Simulation summary

reaction Ni(Me-amd)2* → Ni(Me-amd)* + Me-amd* on Si-terminated NiSi2(111), Me-amd: N,N'-dimethylacetamidinate by optB88-vdW//rev-vdW-DF2 (remark: this method puts whole depositions too far uphill) -> reaction energy E_rxn, non-interacting separate adsorbates -0.98 eV
HfO2:(Al,V) in the polar Pca2₁ phase, on 3.12% and 3.12% of cation sites respectively, stress-free, one quasi-random Hf30AlVO64 cell, single domain, axis 1 the long one and 3 along the polarization as counted from fluorite by HSE06 (remark: not checked against measurements) -> C44 84 GPa, C55 66 GPa, C66 110 GPa
monoclinic hafnium dioxide [P2_1/c, No. 14], tantalum interstitial, net spin 1 μB at charge +4 and 0 μB at charge +3 by HSE06 (remark: the spin is unsure; an unsure charge correction) -> trap level Et − Ev (+4/+3) 3.08 eV, trap depth Ec − Et (+4/+3) 2.64 eV
amorphous multicomponent oxide with In, Ga and Zn cations in a mole ratio of 1:1:4, Zn atom (neighbours O at 1.87, 2.03 and 2.24 Å; H at 1.60 Å; nearest metal Ga at 2.69 Å; 1.6 Å from the defect) at interstitial H (charge -1; as H on metal; nearest metals Zn at 1.6 Å, Zn at 1.7 Å, Zn at 2.9 Å, Ga at 3.2 Å and In at 3.5 Å) by LAK ΔSCF on r²SCAN geometries (remark: not checked against measurements; a learned potential made the glass; usually not the lowest form at this charge; includes a lasting rearrangement of the glass; without the cell's charged background, about 0.2 eV higher per unit of positive charge) -> Zn 2p binding energy relative to the average for zinc in the defect-free film 0.34 eV
Si adatom on Mo/Si-terminated A15 Mo3Si(211), ideal cut, lowest-energy termination by GGA-PBEsol (remark: the same calculation in r2SCAN missed its lab check on pure metals' adatoms; a lower path may exist; this ideal face wouldn't be stable in equilibrium) -> migration energy Em for motion along [01-1] 1.56 eV
amorphous InGaZnO4, O atom (bonded to 1 In, 1 Ga and 2 Zn; 2.80 Å from the defect) at an O vacancy holding two H (charge +2; as one H on metal and a hydroxyl; the missing O was bonded to 2 In, 1 Ga and 1 Zn; nearest metals In at 2.0 Å, Zn at 2.1 Å, Ga at 2.3 Å, In at 2.8 Å and Zn at 3.2 Å) by HSE06 on r²SCAN geometries (remark: such values missed their lab check; a learned potential made the glass; the sign means little, as η is near 1) -> C_Q (e²qQ/h) of ¹⁷O 2.34 MHz
titanium monosilicide [Pnma, No. 62], hydrogen interstitial by r²SCAN (remark: not checked against measurements) -> E_f − E_f,min for H sites, Ti-rich limit bounded by zero native defect formation energy 0.50 eV, E_f − E_f,min for H sites, Si-rich limit bounded by zero native defect formation energy 0.00 eV, ΔEf relative to the most stable H site (midpoint chemical potentials) 0.00 eV
Mo(110)-(2×1) with 0.5 ML of O in threefold hollow sites, Br atom (bonded to Hf, and to 2 Mo of the surface; one of 2 alike) of intact adsorbed HfBr4, coverage 0.89 per nm² by PBEsol ΔSCF on r²SCAN+rVV10 geometries (remark: not checked against measurements; partly dissociated, with a bond stretched by over 18%) -> Br 3d5/2 binding energy plus the adsorbate-free surface's work function minus the 3d5/2 binding energy of Br bonded to Hf in gaseous HfBr4 -2.00 eV
diamond cubic silicon, complex of a substitutional platinum atom and a substitutional tin atom, net spin 0 μB at charge +2 and 1 μB at charge +1 by HISS -> mass-weighted lattice relaxation ΔQ between the +2 and +1 charge states 2.61 amu^½ Å, ΔR_max between charge states +2 and +1 0.13 angstrom
monoclinic HfO2, space group P21/c, with Y on 6.25% and Nb on 6.25% of cation sites, clamped to the polar phase's (001) plane at +2% biaxial strain, in its own lowest orientation, one quasi-random Hf28Y2Nb2O64 cell by r²SCAN+rVV10 (remark: not checked against measurements) -> calculated bandgap (counting any defect levels) 3.42 eV
rock-salt GaN doped with 25 at.% Y (cation basis), stress-free, one quasi-random Ga36Y12N48 cell by r²SCAN+rVV10 (remark: the same calculation in HSE06 missed its lab check) -> calculated bandgap (counting any defect levels) 2.05 eV
rhombohedral yttrium oxyfluoride [R-3m, No. 166], gallium-for-yttrium substitution by G0W0@r²SCAN + r²SCAN relaxation energies (remark: the host's gap may be too narrow; the carriers probably lie mostly on the host's atoms; not converged with the cell's size; not checked against measurements) -> trap level Et − Ev (0/-2) 5.56 eV
a-Al2O3 with OH coverage of 7.2 nm⁻², surface O atom (bonded to 3 Al; accepting an H bond from O; 2.9 Å below the adsorbate-free surface's top heavy atom) beside intact adsorbed TiI4, coverage 0.90 per nm² by r²SCAN on r²SCAN+rVV10 geometries (remark: one small patch, and a learned potential made the glass; the surface is metastable, as it has a lower form; partly dissociated, with a bond stretched by over 18%; a bond of the surface opens) -> Bader effective charge of oxygen in the ground state -1.64 e, q_Bader(O) with the core hole (hole charge included) -0.94 e
reaction Ru(acac)2(CO)2* → Ru(CH3C(O)CHC(CH2)O)(acac)(CO)2* + H* on Ru(0001) precovered with 15.7 Si per nm², 1.59 nm² cell, acac: acetylacetonate by harmonic transition-state theory on RPBE//rev-vdW-DF2 (remark: an adsorbed state may be short-lived; the search may have missed a lower arrangement of the layer; the barrier may be too low, as DFT didn't follow the whole path) -> log10 of the reverse rate coefficient in s⁻¹ per surface site at 300 °C, for unit coverages of the reacting species 0.2
substrate-free ZrO2 film with a thickness of 6 cation layers, cut parallel to the (001) plane of the polar Pca21 crystal, polar axis c, 1×2 cell, with 2 × (OH⁻ added on the positive face and H⁺ added on the negative face), doped with 1 Ti for Zr per 53 Å² cell, dopants in the middle layers by one-shot HSE06 on r²SCAN+rVV10 orbitals and geometries (remark: not checked against measurements; sensitive to the arrangement of H; the k-mesh can miss a band edge) -> ionization potential (IP) on the positive-polarization side 7.52 eV, ionization energy of the negative polar surface 6.57 eV, electron affinity E_vac − EC on the side with positive bound polarization charge 2.33 eV, electron affinity (negative polarization face) 1.37 eV, calculated bandgap (counting any surface states) 5.20 eV
α-cristobalite SiO2(101) with 4.9 single Si-OH groups per nm², reaction O-Hf(NEtMe)3* + glycol → O-Hf(NEtMe)2(OCH2CH2OH)* + HNEtMe (co-reactant's ligand exchange; following O-H* + Hf(NEtMe)4 → O-Hf(NEtMe)3* + HNEtMe; the grafted Hf is bonded to one O and one OH of the surface), 1.63 nm² cell by r²SCAN+rVV10 (remark: not checked against measurements) -> adsorption energy prior to reaction, negative for binding -1.06 eV, reaction energy from separated reactants to separated products -0.95 eV, E_rxn at the most stable site found (separated products vs. separated reactants) -1.33 eV, energy of the adsorbed products relative to the separated reactants, before desorption -1.88 eV, E_des of the gaseous product 0.93 eV
AlMe3 adsorbed on GaN(0001), with three F for every four top Ga atoms, coverage 0.95 per nm², intact by r²SCAN+rVV10 (remark: the slab has an unscreened polarization field; at best metastable, as a reacted form is lower in r2SCAN+rVV10; a bond of the surface opens) -> shortest adsorbate–surface C–Ga distance 2.04 angstrom, shortest adsorbate–surface Al–F distance 1.74 angstrom, largest Δd(Al-C) on adsorption 0.121 angstrom, largest Δd(C-H) on adsorption 0.014 angstrom
ZrO2:Yb (Pca2₁, 12.5% cation-site substitution, 3.12% of O sites vacant for charge balance), stress-free, one quasi-random Zr28Yb4O62 cell by GGA-PBEsol (remark: not checked against measurements) -> a lattice parameter 5.244 angstrom, b-axis lattice constant 5.089 angstrom, lattice constant c 5.115 angstrom
gas-phase reaction Ag(hfac)(NH3) → Ag(hfac) + NH3, hfac: hexafluoroacetylacetonato by PBE0-D3(BJ) (remark: not checked against measurements) -> bond strength as the dissociation enthalpy at T = 298 K 106.3 kJ/mol, entropy of reaction at 298 K and 1 bar 124 J/(mol K)
an O vacancy near the interface of amorphous Al2O3 on amorphous InGa3Zn2O8, 2.0 Å into the amorphous Al2O3 from interface 1, total charge +1, reaction: H in the O vacancy → the vacancy + H on a nearby anion by HISS (remark: one path at one site in one model; the products have a lower arrangement; not checked against measurements) -> barrier height for the reverse reaction 1.04 eV, reaction energy, ΔE 1.69 eV
beta-Si3N4 [P63/m], Bi on Si's site, charge -1 by r²SCAN (remark: such values missed their lab check) -> initial-state N 1s core-level shift ΔEB with respect to the perfect crystal for the atom at 5.3 Å from the defect centre -0.83 eV
Cu [Fm-3m], free-standing 1.86 nm thick (111) film, 9 atomic layers, with 9 N atoms/nm² adsorbed in an ordered layer on the top face, 300 K, current along [1-21] by r²SCAN (remark: not checked against measurements; the adsorbed layer is unstable against desorbing as molecules) -> width-normalised ballistic conductance for a chemical potential shift of -0.2 eV 21.9 G₀/nm, width-normalised ballistic conductance for a chemical potential shift of -0.1 eV 21.7 G₀/nm, width-normalised ballistic conductance for a chemical potential shift of +0.1 eV 20.7 G₀/nm, width-normalised ballistic conductance for a chemical potential shift of +0.2 eV 19.8 G₀/nm
(010) 180° DW in polar Pca21-phase Hf0.375Zr0.625O2, with the tetragonal pattern kept and the polar layers in register, one random arrangement of 216 sites by r²SCAN+rVV10 -> lattice parameter a of a single domain 5.255 angstrom, lattice constant b (of a single domain) 5.046 Å, unit-cell parameter c in the single-domain state 5.068 angstrom
pentatitanium trisilicide [P6_3/mcm, No. 193], titanium self-interstitial, in an open site, not as a dumbbell, lowest such form found by PBEsol + dilute-defect thermodynamics with r²SCAN vibrations (remark: not checked against measurements) -> log10 of the equilibrium defect concentration per lattice site at 400 °C in the stoichiometric crystal -19.0, log₁₀ of the thermal-equilibrium defect concentration per lattice site at 400 °C for an 0.2 at.% Si excess -23.8, log₁₀ of the thermal-equilibrium defect concentration per lattice site at 400 °C for an 0.2 at.% Ti excess -16.0
a rearranged form of hydroxylated hexagonal La2O3(0001), with OH, after replacing 2.5 OH per nm² by Br, 1.20 nm² cell by r²SCAN+rVV10 (remark: a rebuilt layer, which a real surface needn't reach; from a provisional projection) -> mean ICOHP of the intact La–O back bonds before modification, for surface La bonded to 1 Br of the added atoms -3.09 eV, post-modification mean ICOHP of surviving back bonds to O at surface La bonded to 1 added Br -3.10 eV
gaseous CO⁺, doublet, cation of: carbon monoxide by ωB97X-D3(BJ) -> zero-point energy 0.144 eV, harmonic vibrational wavenumber 2324 cm-1
CH3CH(ads) → CH2CH(ads) + H(ads) on Ni-terminated δ-Ni2Si(100) (axes b < a < c) by optB88-vdW//rev-vdW-DF2 (remark: not checked against measurements) -> reaction energy E_rxn, non-interacting separate adsorbates 0.06 eV
hydroxylated β-Ga2O3(010) with 5.8 terminal and 5.8 bridging OH/nm², reaction O-H* + ZnCl2 → O-ZnCl* + HCl (first ligand exchange), 1.37 nm² cell by r²SCAN+rVV10 (remark: the saddle covers only a later part of the step) -> zero-point vibrational correction to Ea, from the start of the path -0.16 eV, ZPE correction to the transition state energy, referenced to the separated reactants -0.12 eV
amorphous multicomponent oxide with In, Ga and Zn cations in a mole ratio of 3:1:2, In atom (bonded to 6 O; to 5 O without the defect; 3.88 Å from the defect) at interstitial H (charge -1; as H on metal; nearest metals In at 1.8 Å, In at 2.0 Å, In at 2.8 Å, In at 3.0 Å and In at 3.4 Å) by HSE06 on r²SCAN geometries (remark: such values missed their lab check, which had only other elements; a learned potential made the glass; usually not the lowest form at this charge; includes a lasting rearrangement of the glass) -> ¹¹⁵In quadrupolar coupling constant C_Q 421 MHz
ZrO2:(Sc,Ta) in the polar Pca2₁ phase, on 6.25% and 6.25% of cation sites respectively, stress-free, one quasi-random Zr28Sc2Ta2O64 cell, uniform polarization reversal with oxygen crossing the cation planes, through Pbcm by r²SCAN (remark: not checked against measurements) -> ferroelectric switching barrier 138.5 meV per formula unit, energy difference between the reversed and initial states at fixed dopant positions 0.4 meV per formula unit, ½ΔP on switching, c-axis component 68.5 μC/cm2
gas-phase EI fragmentation CF3CN + e⁻ → [CF2CN]⁺ + F + 2e⁻, parent molecule: trifluoroacetonitrile by B2GP-PLYP-D3(BJ)//ωB97X-D3(BJ) (remark: this method's mean absolute error is over its lab check's limit) -> 0 K thermochemical limit for the reaction 14.40 eV
unsupported 5-cation-layer ZrO2 (111) slab cleaved from the cubic Fm-3m phase, at +1.5% biaxial strain, bare, held to its symmetry by LDA on r²SCAN+rVV10 geometries (remark: not checked against measurements) -> ΔE_bulk of the parent crystal at the same strain vs. the strain-free m-phase (P21/c) 126.6 meV per cation